DFT results

- Ni6AgAu (space group P4/mmm), spins ferromagnetic: DFT-PBEsol formation energy 0.15 eV/atom
- Cu₂CdGeS₃Se (space group Cm): BLYP (remark: doubtful: it includes the strain energy of another functional's geometry) formation energy -0.38 eV/atom
- Cd₃N (space group P6̄m2): MACE-MPA-0 (machine-learned potential) formation energy 0.43 eV/atom
- TaRh (space group P2₁/m): SCAN (remark: doubtful: it includes the strain energy of another functional's geometry) formation energy -0.55 eV/atom
- Y₃Cu₄Al₂ (space group C2/m): DFT-r2SCAN formation energy -0.38 eV/atom
- Ti₂PSb (space group P6₃/mmc): DFT-r2SCAN formation energy -1.02 eV/atom
- Pd₂InSn (space group Pmmm): PET-MAD-S 1.6 (machine-learned potential) formation energy -0.33 eV/atom
- Mo₃Se₂Te₄ (space group P3m1): MS0 (remark: doubtful: it includes the strain energy of another functional's geometry) formation energy -0.37 eV/atom